Task: estimate the DFT-PBEsol result for Heusler MnCo2Sn (uniaxial strain ∥ [110]: +1.5%) (remark: without LO-TO splitting).
Answer: highest-frequency Γ mode without LO–TO splitting 253 1/cm

Q: What does DFT-PBEsol give for BaSrB2S5 [P1]?
A: The aggregate compressional wave velocity V_P is 3.295 km s⁻¹, the S-wave velocity of the polycrystalline material is 1.712 km s⁻¹ and the Debye temperature from elastic constants is 192.8 K.

Task: estimate the MACE-MPA-0 (machine-learned potential) result for tetragonal Fe4 Pd5 [I4/mmm, No. 139].
Answer: formation energy -0.06 eV atom⁻¹

Task: estimate the DFT-r2SCAN result for Ba2GdSbO6 double perovskite.
Answer: largest atomic spin magnetic moment 6.739 Bohr magnetons

Task: estimate the DFT-HSE06 result for tetragonal Hg1 Na2 S4 Si1 [I-42m, No. 121] (keeping the Na2HgSiSe4 lattice).
Answer: lowest zone-centre optic mode frequency (negative when imaginary) 46.84 1/cm

Task: estimate the PET-OMat-S (machine-learned potential) result for TaV5N3 [Cm].
Answer: S-wave velocity of the polycrystalline material 3.735 km s⁻¹ and Debye temperature from elastic constants 557.7 K

Q: What does DFT (LDA) give for hexagonal As1 Mo1 [P-6m2, No. 187]?
A: The volume per atom is 15.6 Å³ per atom.

Q: What does DFT-r2SCAN give for orthorhombic C1 Nb2 Zr1 [Cmmm, No. 65]?
A: The calculated electronic band gap is 0.00 eV.